DFT results

We ran PBEsol on Sn3C5 in P-43m, No. 215 and found that its volume is 12.8 A^3/atom.